Task: estimate the DFT (r2SCAN) result for SrZnGa₄ in No. 191.
Answer: formation energy from the elements -0.3 eV/atom

Task: estimate the HSE12s result for Ti6TaMoGe4 in C2/m.
Answer: calculated VBM–CBM gap 0.0 eV

Q: What does DFT-LDA give for MgO2 in Pa-3?
A: The static εr is 6.

Task: estimate the mBEEF result for Rb2SrIn in P4/mmm (remark: doubtful).
Answer: DOS within ~0.2 eV of EF 1.231 states/eV per atom and Fermi velocity averaged over the Fermi surface 2.648 10⁵ m/s

Q: What does hybrid DFT (HSE06) give for La₂Zn₂PSbO₂ in No. 99 (-1.5% uniaxial strain along [100])?
A: The calculated Eg^dir is 0.779 eV.

Q: What does LDA+U give for LiAg₃HfSe₄ in No. 215?
A: The calculated VBM–CBM gap is 1.2 eV.

Q: What does HSEsol+SOC give for MgSc2Zn in P4mm?
A: The DOS within ~0.2 eV of EF is 0.605 states/eV per atom and the Fermi velocity averaged over the Fermi surface is 4.613 10⁵ m/s.

Task: estimate the DFT (PBEsol) result for TaNbAl₄ in No. 216 (on the lattice of ZrNbAl4).
Answer: e-ph coupling constant 0.866 and average distance an electron travels between collisions at room temperature 2.704 nm

Task: estimate the hybrid DFT (HSE06) result for PdAg₇ in No. 225 (remark: without LO-TO splitting).
Answer: top zone-centre optical mode 168 1/cm

Task: estimate the hybrid DFT (HSE06) result for MoSi2-type Au₂Al (+1% biaxial strain in the (001) plane, other dimensions held).
Answer: DOS within ~0.2 eV of EF 0.213 states/eV per atom, Fermi velocity averaged over the Fermi surface 12.97 10⁵ m/s, strain energy 3.007 meV/atom and mean biaxial stress (tension positive) 2.836 GPa

Task: estimate the PET-OMat-S (machine-learned potential) result for V₃W₅ in No. 229 (+0.75% biaxial strain in the (110) plane).
Answer: cell volume per atom 15 Å^3/atom

Task: estimate the DFT (PBEsol) result for AuIn₂ in No. 225 (-0.75% uniaxial strain along [110]).
Answer: DOS within ~0.2 eV of EF 0.344 states/eV per atom, Fermi velocity averaged over the Fermi surface 11.54 10⁵ m/s, strain energy 0.101 meV/atom and tension-positive uniaxial stress -0.334 GPa

Task: estimate the HISS result for NiAuSn₄ in No. 123.
Answer: cell volume per atom 22 Å^3/atom

Task: estimate the DFT-LDA result for CaFe₂Si₂ in No. 69.
Answer: net magnetization 0.3 Bohr magnetons per atom

Q: What does r2SCAN-L give for CdSnO3 in P21/m?
A: The cell volume per atom is 15 Å^3/atom.

Q: What does DFT (r2SCAN) give for GeSb₂Se₂Te₂ in No. 166 (-1% biaxial strain in the (10-10) plane)?
A: The cell volume per atom is 27 Å^3/atom.

Q: What does DFT (r2SCAN) give for ScRuNiAl in No. 216?
A: The DOS within ~0.2 eV of EF is 0.225 states/eV per atom and the Fermi velocity averaged over the Fermi surface is 3.877 10⁵ m/s.

Q: What does r2SCAN+D3(BJ) give for BaO3 in Aea2?
A: The me* is 1.28 m₀.

Q: What does SCAN+rVV10 give for LaPtSi in No. 109 (-1.5% biaxial strain in the (001) plane)?
A: The cell volume per atom is 21 Å^3/atom.

Q: What does DFT (r2SCAN) give for WMo₅ in No. 12 (remark: without LO-TO splitting)?
A: The top zone-centre optical mode is 268 1/cm.

Q: What does SCAN0 give for AgBS₂ in No. 4?
A: The calculated VBM–CBM gap is 3.0 eV.

Q: What does r2SCAN+D3(BJ)-ATM give for K₂Cu₂SSe in No. 38?
A: The calculated VBM–CBM gap is 1.7 eV.

Q: What does PET-OMat-S (machine-learned potential) give for YNi₂GeSb in No. 107 (remark: without LO-TO splitting)?
A: The top zone-centre optical mode is 260 1/cm.

Task: estimate the DFT (PBEsol) result for TiNbMoCu in No. 216.
Answer: bulk modulus B0 185 GPa